Relaxed structures from a DFT study of Al(Me-amd)(C2H5)2 adsorbed on Al-terminated Ni2Al3(10-11)

They can include metastable forms and reference structures, such as a clean host or a free molecule. Learned potentials proposed many of the starting structures, and made any amorphous part.

A slab (Al97C8H19N2Ni48), relaxed in rev-vdW-DF2 with the first 80 atoms held:
174
Lattice="14.4624 0 0 -5.5086 13.3723 0 0 0 30" pbc="T T F"
Al 3.022 0.398 6
Al 11.372 2.069 6
Al 5.26 3.741 6
Al -0.852 5.412 6
Al 7.498 7.084 6
Al 1.386 8.755 6
Al 9.737 10.427 6
Al 3.625 12.099 6
Al 5.679 1.039 6.107
Al 8.526 1.554 6.054
Al -0.432 2.711 6.107
Al 2.414 3.226 6.054
Al 7.918 4.382 6.107
Al 10.764 4.897 6.054
Al 1.806 6.054 6.107
Al 4.652 6.569 6.054
Al 10.156 7.725 6.107
Al -1.46 8.24 6.054
Al 4.044 9.397 6.107
Al 6.891 9.912 6.054
Al -2.068 11.068 6.107
Al 0.779 11.583 6.054
Al 6.283 12.74 6.107
Al -5.333 13.255 6.054
Ni 1.365 1.507 7.418
Ni 9.716 3.178 7.418
Ni 3.604 4.85 7.418
Ni -2.508 6.521 7.418
Ni 5.842 8.193 7.418
Ni -0.27 9.864 7.418
Ni 8.081 11.536 7.418
Ni 1.969 13.207 7.418
Ni 10.133 0.478 7.528
Ni 4.022 2.149 7.528
Ni 12.372 3.821 7.528
Ni 6.26 5.492 7.528
Ni 0.148 7.164 7.528
Ni 8.498 8.835 7.528
Ni 2.386 10.507 7.528
Ni -3.725 12.178 7.528
Al 5.819 0.945 8.839
Al -0.292 2.617 8.839
Al 8.058 4.288 8.839
Al 1.946 5.96 8.839
Al 10.296 7.631 8.839
Al 4.184 9.303 8.839
Al -1.928 10.974 8.839
Al 6.423 12.646 8.839
Al 2.973 0.43 8.892
Al 8.477 1.587 8.946
Al 11.324 2.102 8.892
Al 2.365 3.258 8.946
Al 5.212 3.773 8.892
Al 10.716 4.929 8.946
Al -0.9 5.445 8.892
Al 4.604 6.601 8.946
Al 7.45 7.116 8.892
Al -1.508 8.273 8.946
Al 1.338 8.788 8.892
Al 6.843 9.944 8.946
Al 9.689 10.459 8.892
Al 0.73 11.616 8.946
Al 3.577 12.131 8.892
Al -5.381 13.287 8.946
Ni 10.275 0.383 10.257
Ni 4.163 2.054 10.257
Ni 12.514 3.726 10.257
Ni 6.402 5.397 10.257
Ni 0.29 7.069 10.257
Ni 8.64 8.74 10.257
Ni 2.529 10.412 10.257
Ni -3.583 12.083 10.257
Ni 12.932 1.025 10.366
Ni 6.82 2.696 10.366
Ni 0.708 4.368 10.366
Ni 9.058 6.04 10.366
Ni 2.946 7.711 10.366
Ni -3.166 9.383 10.366
Ni 5.185 11.054 10.366
Ni -0.927 12.726 10.366
Al 10.838 4.844 11.635
Al 4.723 6.504 11.646
Al 6.972 9.872 11.64
Al 0.857 11.527 11.63
Al -5.254 13.194 11.647
Al 5.816 0.944 11.684
Al 8.626 1.488 11.71
Al 11.287 2.147 11.743
Al -0.304 2.626 11.7
Al 2.504 3.183 11.659
Al 8.024 4.315 11.734
Al 1.917 5.978 11.748
Al 10.261 7.65 11.73
Al -1.371 8.179 11.651
Al 4.166 9.317 11.695
Al -1.96 10.991 11.723
Al 6.37 12.684 11.747
Al 2.925 0.463 11.754
Al 5.177 3.791 11.826
Al -0.933 5.459 11.782
Al 7.405 7.162 11.756
Al 1.311 8.806 11.786
Al 9.658 10.479 11.772
Al 3.526 12.152 11.771
Ni 13.098 0.9 13.188
Ni 6.946 2.613 13.169
Ni 0.882 4.236 13.221
Ni 9.255 5.926 13.207
Ni 3.137 7.593 13.224
Ni 5.737 8.291 13.243
Ni -2.992 9.256 13.189
Ni 5.357 10.965 13.195
Ni -0.745 12.578 13.184
Ni 1.26 1.566 13.278
Ni 9.611 3.196 13.256
Ni 3.546 4.884 13.323
Ni -2.582 6.562 13.28
Ni -0.335 9.914 13.283
Ni 8.022 11.574 13.262
Ni 1.9 13.306 13.297
Al 2.999 0.343 14.433
Al 5.566 1.062 14.397
Al 11.232 1.882 14.404
Al -0.616 2.781 14.431
Al 2.716 3.009 14.434
Al 11.092 4.62 14.371
Al 4.986 6.382 14.386
Al 7.514 7.099 14.438
Al -1.232 8.084 14.448
Al 3.897 9.552 14.421
Al 7.136 9.742 14.43
Al 1.197 11.35 14.354
Al -5.103 13.091 14.448
Al 7.951 4.427 14.529
Al -0.803 5.435 14.496
Al 1.803 6.048 14.523
Al 10.11 7.749 14.505
Al 1.379 8.678 14.503
Al 9.767 10.406 14.484
Al -2.11 11.082 14.488
Al 3.75 12.331 14.458
Al 6.354 12.698 14.573
Al 5.322 3.699 14.703
Al 8.464 1.619 14.761
H 0.062 12.939 16.166
C 7.615 3.81 16.453
N 8.108 2.342 16.602
N 6.071 3.632 16.594
C 5.615 0.086 17.14
H 10.186 2.653 17.078
H 5.467 5.636 17.08
H 3.465 0.484 17.287
H 9.298 4.832 17.339
H 7.805 5.765 17.341
H 9.52 1.062 17.502
Al 6.41 1.902 17.459
C 9.29 2.139 17.473
H 4.303 4.349 17.479
C 5.375 4.603 17.467
C 8.21 4.752 17.489
H 0.879 12.875 17.688
C -1.255 13.311 17.835
H -1.582 12.26 17.901
H 9.118 2.483 18.504
H 8.034 4.465 18.539
H 5.741 4.588 18.504
H 4.269 0.345 18.858
C 6.447 2.12 19.441
H 7.041 3.007 19.726
H 5.423 2.353 19.79
H 8.001 0.636 19.926
H 6.355 0.004 20.039
C 6.971 0.898 20.218
H 6.982 1.064 21.308

A slab (Al97C8H19N2Ni48), relaxed in rev-vdW-DF2 with the first 80 atoms held:
174
Lattice="14.4624 0 0 -5.5086 13.3723 0 0 0 30" pbc="T T F"
Al 3.022 0.398 6
Al 11.372 2.069 6
Al 5.26 3.741 6
Al -0.852 5.412 6
Al 7.498 7.084 6
Al 1.386 8.755 6
Al 9.737 10.427 6
Al 3.625 12.099 6
Al 5.679 1.039 6.107
Al 8.526 1.554 6.054
Al -0.432 2.711 6.107
Al 2.414 3.226 6.054
Al 7.918 4.382 6.107
Al 10.764 4.897 6.054
Al 1.806 6.054 6.107
Al 4.652 6.569 6.054
Al 10.156 7.725 6.107
Al -1.46 8.24 6.054
Al 4.044 9.397 6.107
Al 6.891 9.912 6.054
Al -2.068 11.068 6.107
Al 0.779 11.583 6.054
Al 6.283 12.74 6.107
Al -5.333 13.255 6.054
Ni 1.365 1.507 7.418
Ni 9.716 3.178 7.418
Ni 3.604 4.85 7.418
Ni -2.508 6.521 7.418
Ni 5.842 8.193 7.418
Ni -0.27 9.864 7.418
Ni 8.081 11.536 7.418
Ni 1.969 13.207 7.418
Ni 10.133 0.478 7.528
Ni 4.022 2.149 7.528
Ni 12.372 3.821 7.528
Ni 6.26 5.492 7.528
Ni 0.148 7.164 7.528
Ni 8.498 8.835 7.528
Ni 2.386 10.507 7.528
Ni -3.725 12.178 7.528
Al 5.819 0.945 8.839
Al -0.292 2.617 8.839
Al 8.058 4.288 8.839
Al 1.946 5.96 8.839
Al 10.296 7.631 8.839
Al 4.184 9.303 8.839
Al -1.928 10.974 8.839
Al 6.423 12.646 8.839
Al 2.973 0.43 8.892
Al 8.477 1.587 8.946
Al 11.324 2.102 8.892
Al 2.365 3.258 8.946
Al 5.212 3.773 8.892
Al 10.716 4.929 8.946
Al -0.9 5.445 8.892
Al 4.604 6.601 8.946
Al 7.45 7.116 8.892
Al -1.508 8.273 8.946
Al 1.338 8.788 8.892
Al 6.843 9.944 8.946
Al 9.689 10.459 8.892
Al 0.73 11.616 8.946
Al 3.577 12.131 8.892
Al -5.381 13.287 8.946
Ni 10.275 0.383 10.257
Ni 4.163 2.054 10.257
Ni 12.514 3.726 10.257
Ni 6.402 5.397 10.257
Ni 0.29 7.069 10.257
Ni 8.64 8.74 10.257
Ni 2.529 10.412 10.257
Ni -3.583 12.083 10.257
Ni 12.932 1.025 10.366
Ni 6.82 2.696 10.366
Ni 0.708 4.368 10.366
Ni 9.058 6.04 10.366
Ni 2.946 7.711 10.366
Ni -3.166 9.383 10.366
Ni 5.185 11.054 10.366
Ni -0.927 12.726 10.366
Al 4.732 6.522 11.639
Al 6.985 9.849 11.639
Al -5.26 13.199 11.64
Al 5.782 0.97 11.736
Al 8.62 1.488 11.71
Al -0.322 2.638 11.708
Al 2.49 3.174 11.66
Al 8.034 4.293 11.729
Al 10.837 4.837 11.652
Al 1.916 5.978 11.706
Al 10.273 7.647 11.728
Al -1.376 8.196 11.652
Al 4.153 9.323 11.713
Al -1.941 10.994 11.729
Al 0.876 11.521 11.71
Al 3.511 12.175 11.678
Al 6.393 12.667 11.712
Al 2.915 0.455 11.75
Al 11.283 2.129 11.796
Al 5.167 3.817 11.75
Al -0.937 5.469 11.788
Al 7.419 7.129 11.779
Al 1.298 8.815 11.797
Al 9.665 10.483 11.78
Ni 13.093 0.901 13.194
Ni 6.971 2.577 13.209
Ni 0.869 4.259 13.229
Ni 9.243 5.909 13.215
Ni 3.121 7.607 13.191
Ni -2.975 9.261 13.216
Ni 5.378 10.922 13.163
Ni -0.76 12.632 13.208
Ni 1.889 13.26 13.207
Ni 1.248 1.583 13.258
Ni 3.488 4.929 13.259
Ni -2.585 6.573 13.3
Ni 5.776 8.236 13.269
Ni 8.015 11.582 13.269
Ni 9.575 3.167 13.365
Ni -0.313 9.999 13.366
Al 3.634 12.094 14.297
Al 3.026 0.437 14.424
Al -0.595 2.766 14.45
Al 5.226 3.722 14.424
Al 11.052 4.647 14.409
Al 1.691 6.184 14.447
Al 4.917 6.382 14.418
Al -1.116 8.068 14.409
Al 7.146 9.741 14.436
Al -5.06 13.082 14.419
Al 11.258 1.919 14.502
Al 2.651 3.067 14.455
Al 7.809 4.436 14.467
Al -0.844 5.405 14.512
Al 7.526 7.075 14.493
Al 10.103 7.76 14.488
Al 1.485 8.921 14.505
Al 4.041 9.425 14.474
Al 9.755 10.405 14.493
Al -2.159 11.148 14.466
Al 6.249 12.73 14.471
Al 5.657 1.054 14.566
Al 8.525 1.365 14.756
Al 0.95 11.656 14.756
H 4.602 11.24 16.411
C 6.304 0.621 16.464
N 7.79 1.078 16.608
N 0.928 12.446 16.609
H 7.518 3.173 17.035
H -1.119 11.92 17.034
H 4.359 0.874 17.364
H 5.34 2.328 17.366
C 8.02 2.278 17.449
C 4.274 11.606 17.397
C -0.101 11.783 17.446
C 5.387 1.239 17.513
H 9.103 2.484 17.467
H 0.109 10.701 17.459
Al 2.638 12.746 17.552
H 5.815 13.162 17.564
H 3.976 10.682 17.933
C 5.475 12.26 18.104
H 6.342 11.581 18.174
H 7.682 2.143 18.487
H -0.101 12.143 18.486
H 5.67 1.045 18.56
H 5.228 12.576 19.13
C 2.356 12.958 19.52
H 6.921 0.101 19.769
H 8.655 0.26 19.903
H 1.653 10.915 19.959
H 3.393 11.132 20.176
C 2.419 11.631 20.3
H 2.267 11.77 21.383

A slab (Al97C8H19N2Ni48), relaxed in rev-vdW-DF2 with the first 80 atoms held:
174
Lattice="14.4624 0 0 -5.5086 13.3723 0 0 0 30" pbc="T T F"
Al 3.022 0.398 6
Al 11.372 2.069 6
Al 5.26 3.741 6
Al -0.852 5.412 6
Al 7.498 7.084 6
Al 1.386 8.755 6
Al 9.737 10.427 6
Al 3.625 12.099 6
Al 5.679 1.039 6.107
Al 8.526 1.554 6.054
Al -0.432 2.711 6.107
Al 2.414 3.226 6.054
Al 7.918 4.382 6.107
Al 10.764 4.897 6.054
Al 1.806 6.054 6.107
Al 4.652 6.569 6.054
Al 10.156 7.725 6.107
Al -1.46 8.24 6.054
Al 4.044 9.397 6.107
Al 6.891 9.912 6.054
Al -2.068 11.068 6.107
Al 0.779 11.583 6.054
Al 6.283 12.74 6.107
Al -5.333 13.255 6.054
Ni 1.365 1.507 7.418
Ni 9.716 3.178 7.418
Ni 3.604 4.85 7.418
Ni -2.508 6.521 7.418
Ni 5.842 8.193 7.418
Ni -0.27 9.864 7.418
Ni 8.081 11.536 7.418
Ni 1.969 13.207 7.418
Ni 10.133 0.478 7.528
Ni 4.022 2.149 7.528
Ni 12.372 3.821 7.528
Ni 6.26 5.492 7.528
Ni 0.148 7.164 7.528
Ni 8.498 8.835 7.528
Ni 2.386 10.507 7.528
Ni -3.725 12.178 7.528
Al 5.819 0.945 8.839
Al -0.292 2.617 8.839
Al 8.058 4.288 8.839
Al 1.946 5.96 8.839
Al 10.296 7.631 8.839
Al 4.184 9.303 8.839
Al -1.928 10.974 8.839
Al 6.423 12.646 8.839
Al 2.973 0.43 8.892
Al 8.477 1.587 8.946
Al 11.324 2.102 8.892
Al 2.365 3.258 8.946
Al 5.212 3.773 8.892
Al 10.716 4.929 8.946
Al -0.9 5.445 8.892
Al 4.604 6.601 8.946
Al 7.45 7.116 8.892
Al -1.508 8.273 8.946
Al 1.338 8.788 8.892
Al 6.843 9.944 8.946
Al 9.689 10.459 8.892
Al 0.73 11.616 8.946
Al 3.577 12.131 8.892
Al -5.381 13.287 8.946
Ni 10.275 0.383 10.257
Ni 4.163 2.054 10.257
Ni 12.514 3.726 10.257
Ni 6.402 5.397 10.257
Ni 0.29 7.069 10.257
Ni 8.64 8.74 10.257
Ni 2.529 10.412 10.257
Ni -3.583 12.083 10.257
Ni 12.932 1.025 10.366
Ni 6.82 2.696 10.366
Ni 0.708 4.368 10.366
Ni 9.058 6.04 10.366
Ni 2.946 7.711 10.366
Ni -3.166 9.383 10.366
Ni 5.185 11.054 10.366
Ni -0.927 12.726 10.366
Al 8.6 1.497 11.645
Al 2.496 3.162 11.648
Al 4.739 6.528 11.641
Al -1.394 8.18 11.64
Al 6.964 9.845 11.645
Al -5.25 13.214 11.632
Al 5.785 0.969 11.731
Al 11.265 2.127 11.741
Al -0.344 2.648 11.747
Al 8.061 4.289 11.688
Al 10.866 4.841 11.694
Al 1.936 5.97 11.699
Al 4.151 9.32 11.729
Al 9.645 10.508 11.742
Al -1.952 10.976 11.717
Al 0.863 11.523 11.652
Al 6.403 12.664 11.702
Al 2.942 0.445 11.779
Al 5.173 3.804 11.774
Al -0.932 5.482 11.76
Al 7.419 7.131 11.823
Al 10.258 7.668 11.755
Al 1.299 8.804 11.784
Al 3.541 12.155 11.78
Ni 13.126 0.905 13.199
Ni 6.999 2.569 13.208
Ni 0.878 4.246 13.174
Ni 9.229 5.956 13.184
Ni 3.126 7.585 13.214
Ni 5.345 10.955 13.183
Ni -0.757 12.605 13.191
Ni 1.3 1.544 13.272
Ni 9.639 3.268 13.306
Ni 3.503 4.913 13.28
Ni -2.606 6.532 13.28
Ni 5.768 8.249 13.267
Ni -2.974 9.225 13.255
Ni -0.354 9.913 13.289
Ni 7.979 11.608 13.255
Ni 1.895 13.262 13.282
Al 8.872 1.355 14.4
Al 11.475 2.192 14.396
Al 7.792 4.476 14.395
Al -0.935 5.254 14.44
Al 1.645 6.128 14.433
Al 4.968 6.366 14.412
Al -1.099 7.955 14.369
Al 7.085 9.786 14.442
Al 9.684 10.322 14.398
Al -2.19 11.134 14.448
Al 1.004 11.431 14.45
Al 6.166 12.846 14.447
Al -5.015 13.019 14.405
Al 3.074 0.418 14.497
Al 5.65 1.059 14.509
Al 2.632 3.077 14.45
Al 5.24 3.693 14.472
Al 1.445 8.79 14.5
Al 4.036 9.407 14.507
Al 3.62 12.047 14.499
Al -0.393 2.684 14.557
Al 7.55 7.129 14.605
Al 10.803 4.854 14.676
Al 10.226 7.664 14.672
N 10.724 5.092 16.647
N 10.536 7.43 16.697
H -3.746 9.527 16.817
H 10.318 3.05 16.869
Al 8.332 7.472 17.104
H 6.091 9.691 17.087
H 8.081 4.21 17.156
H -2.235 8.664 17.168
C 10.93 6.237 17.275
C -3.33 8.642 17.312
C 10.835 3.846 17.424
H 6.437 4.766 17.463
H 8.568 10.082 17.474
H 11.885 3.533 17.55
C 7.427 4.655 17.931
C 8.054 9.25 17.986
C 6.552 9.57 18.087
H 10.347 3.938 18.404
C 7.958 6.002 18.426
H -3.554 8.723 18.384
H -1.913 6.853 18.515
C 11.61 6.286 18.616
H 5.987 8.765 18.587
H 6.347 10.503 18.639
H 7.329 3.902 18.733
H 11.86 5.292 18.991
H 8.484 9.209 19.006
H 8.843 5.847 19.073
H 7.207 6.458 19.101
H 10.998 6.804 19.368

A slab (Al97C8H19N2Ni48), relaxed in rev-vdW-DF2 with the first 80 atoms held:
174
Lattice="14.4624 0 0 -5.5086 13.3723 0 0 0 30" pbc="T T F"
Al 3.022 0.398 6
Al 11.372 2.069 6
Al 5.26 3.741 6
Al -0.852 5.412 6
Al 7.498 7.084 6
Al 1.386 8.755 6
Al 9.737 10.427 6
Al 3.625 12.099 6
Al 5.679 1.039 6.107
Al 8.526 1.554 6.054
Al -0.432 2.711 6.107
Al 2.414 3.226 6.054
Al 7.918 4.382 6.107
Al 10.764 4.897 6.054
Al 1.806 6.054 6.107
Al 4.652 6.569 6.054
Al 10.156 7.725 6.107
Al -1.46 8.24 6.054
Al 4.044 9.397 6.107
Al 6.891 9.912 6.054
Al -2.068 11.068 6.107
Al 0.779 11.583 6.054
Al 6.283 12.74 6.107
Al -5.333 13.255 6.054
Ni 1.365 1.507 7.418
Ni 9.716 3.178 7.418
Ni 3.604 4.85 7.418
Ni -2.508 6.521 7.418
Ni 5.842 8.193 7.418
Ni -0.27 9.864 7.418
Ni 8.081 11.536 7.418
Ni 1.969 13.207 7.418
Ni 10.133 0.478 7.528
Ni 4.022 2.149 7.528
Ni 12.372 3.821 7.528
Ni 6.26 5.492 7.528
Ni 0.148 7.164 7.528
Ni 8.498 8.835 7.528
Ni 2.386 10.507 7.528
Ni -3.725 12.178 7.528
Al 5.819 0.945 8.839
Al -0.292 2.617 8.839
Al 8.058 4.288 8.839
Al 1.946 5.96 8.839
Al 10.296 7.631 8.839
Al 4.184 9.303 8.839
Al -1.928 10.974 8.839
Al 6.423 12.646 8.839
Al 2.973 0.43 8.892
Al 8.477 1.587 8.946
Al 11.324 2.102 8.892
Al 2.365 3.258 8.946
Al 5.212 3.773 8.892
Al 10.716 4.929 8.946
Al -0.9 5.445 8.892
Al 4.604 6.601 8.946
Al 7.45 7.116 8.892
Al -1.508 8.273 8.946
Al 1.338 8.788 8.892
Al 6.843 9.944 8.946
Al 9.689 10.459 8.892
Al 0.73 11.616 8.946
Al 3.577 12.131 8.892
Al -5.381 13.287 8.946
Ni 10.275 0.383 10.257
Ni 4.163 2.054 10.257
Ni 12.514 3.726 10.257
Ni 6.402 5.397 10.257
Ni 0.29 7.069 10.257
Ni 8.64 8.74 10.257
Ni 2.529 10.412 10.257
Ni -3.583 12.083 10.257
Ni 12.932 1.025 10.366
Ni 6.82 2.696 10.366
Ni 0.708 4.368 10.366
Ni 9.058 6.04 10.366
Ni 2.946 7.711 10.366
Ni -3.166 9.383 10.366
Ni 5.185 11.054 10.366
Ni -0.927 12.726 10.366
Al 2.508 3.163 11.639
Al 4.726 6.513 11.639
Al -5.255 13.208 11.641
Al 5.795 0.961 11.728
Al 8.609 1.509 11.652
Al -0.318 2.634 11.705
Al 8.044 4.309 11.728
Al 10.862 4.835 11.711
Al -0.966 5.487 11.679
Al 1.915 5.982 11.714
Al 10.258 7.656 11.737
Al -1.365 8.174 11.709
Al 4.157 9.323 11.706
Al 6.968 9.861 11.66
Al 9.644 10.504 11.75
Al -1.95 10.979 11.727
Al 0.851 11.523 11.652
Al 6.392 12.667 11.71
Al 2.941 0.443 11.781
Al 11.282 2.129 11.793
Al 5.188 3.797 11.78
Al 7.393 7.141 11.75
Al 1.298 8.815 11.797
Al 3.539 12.155 11.787
Ni 13.108 0.925 13.204
Ni 7.01 2.577 13.214
Ni 0.908 4.239 13.167
Ni 9.229 5.942 13.212
Ni -2.588 6.574 13.204
Ni 3.11 7.59 13.192
Ni -3.014 9.26 13.211
Ni 5.346 10.947 13.227
Ni -0.744 12.595 13.218
Ni 1.294 1.553 13.273
Ni 3.54 4.895 13.268
Ni 5.725 8.27 13.259
Ni 7.966 11.614 13.258
Ni 1.889 13.258 13.299
Ni 9.668 3.312 13.362
Ni -0.412 9.853 13.366
Al -0.836 5.418 14.294
Al 8.857 1.385 14.411
Al 2.674 3.052 14.433
Al 4.929 6.395 14.417
Al 7.507 7.127 14.422
Al 3.878 9.456 14.446
Al 9.699 10.399 14.422
Al 1.069 11.329 14.409
Al -5.065 13.063 14.419
Al 3.047 0.391 14.496
Al 5.626 1.075 14.488
Al 11.453 2.221 14.495
Al -0.454 2.765 14.451
Al 5.28 3.719 14.494
Al 7.826 4.464 14.467
Al 1.784 6.045 14.475
Al 1.27 8.6 14.503
Al 7.122 9.756 14.457
Al -2.181 11.123 14.463
Al 3.635 12.097 14.512
Al 6.173 12.863 14.455
Al 10.141 7.73 14.567
Al 10.956 4.961 14.76
Al -1.46 8.049 14.76
C 10.786 7.294 16.466
H 0.472 5.143 16.557
N 10.936 5.748 16.617
N -2.197 7.765 16.616
H -0.78 2.959 17.004
H 8.894 5.199 17.039
H -2.491 9.867 16.986
H 8.831 7.529 17.347
H 9.791 8.997 17.342
C -1.991 8.985 17.432
H 10.136 3.997 17.471
C -0.136 5.007 17.469
C 9.912 5.077 17.454
C 9.852 7.91 17.502
H -0.911 9.199 17.468
Al -1.83 6.075 17.59
C -0.229 3.509 17.794
H 0.762 3.033 17.888
H 0.462 5.51 18.258
H 9.905 5.441 18.492
H -2.353 8.875 18.465
H 10.128 7.733 18.552
H -0.775 3.313 18.728
C -2.137 6.38 19.546
H 11.356 6.86 19.761
H -1.384 7.14 19.84
H 11.785 4.354 20.228
H -0.961 4.741 20.418
C -1.974 5.166 20.478
H -2.147 5.425 21.535
